When Si: silicon with 1 As added and 3 Si removed, in charge state −1, structure 76a90c is calculated with r2SCAN, the total energy change from the initial state is -1.01 eV.
When HfO2: the (−111) surface of monoclinic HfO2 with 2 F and 2 H added, and 1 O removed, structure cba01d is calculated with PBEsol, the total energy change from the initial state is -2.49 eV.